Simulation summary

- AlTa$_2$C (P6$_3$/mmc, No. 194), V_C–B complex, nearest neighbors of B: 6 Ta: r2SCAN+rVV10 on rescaled r2SCAN geometries (remark: not checked against measurements; the lowest interstitial has a host atom off its site, which may take a high barrier to reach; in the undisturbed crystal it would dissolve less, bind to vacancies more strongly and perhaps move faster) interstitial B–vacancy binding energy without zero-point correction (positive = attractive) 3.05 eV, B–vacancy binding energy (relative to interstitial B, positive for attraction, with r2SCAN ZPE correction) 3.04 eV